the reaction N2H4* → 2 NH2* on Mo(321) precovered with 9.0 CO per nm², 1.11 nm² cell by rev-vdW-DF2 (remark: this method missed its lab check on clean surfaces' barriers; the layer rearranges into a lower form than its reference; the layer has a lower arrangement that the search missed; counts from the reactant's rearranged layer; the search may have missed a lower arrangement of the layer) -> forward barrier E_a,fwd, referenced to the adsorbed reactant 0.43 eV
a Ge vacancy near the interface of SiO2 on Si0.75Ge0.25(110) strained to Si, 8.7 Å into the Si0.75Ge0.25 from interface 1, at a site bonded to 2 Ge + 2 Si by HISS (remark: one site in one model; the same calculation in HSE06 missed its lab check) -> effective correlation energy U (negative for negative-U behavior), charge state +1 0.25 eV, effective correlation energy U (negative for negative-U behavior), charge state 0 0.59 eV, effective correlation energy U (negative for negative-U behavior), charge state -1 0.53 eV, effective correlation energy U (negative for negative-U behavior), charge state -2 0.27 eV
gaseous AlEt2Cl, name: chlorodiethylaluminium by binary-encounter-Bethe (BEB) theory on G0W0 levels//ωB97X-D3(BJ) (remark: not checked against measurements) -> total cross section for ionization by electron impact at 70 eV 18.9 Å², total cross section for ionization by electron impact at 100 eV 18.0 Å², total cross section for ionization by electron impact at 200 eV 13.9 Å², total cross section for ionization by electron impact at 500 eV 7.92 Å², total cross section for ionization by electron impact at 1000 eV 4.74 Å²
CH3NH2* → CH2NH2* + H* on Si/Ti-terminated Ti5Si3(0001) by harmonic transition-state theory on RPBE//rev-vdW-DF2 (remark: the program warned about an electronic state) -> log10(k_f/s⁻¹) at 200 °C 5.1, log10(k_f/s⁻¹) at 300 °C 6.4, log10(k_f/s⁻¹) at 400 °C 7.3, log10 of the reverse rate coefficient in s⁻¹ per surface site at 300 °C, for unit coverages of the reacting species -4.7, log10 of the reaction probability per gas-surface collision at 300 °C -3.3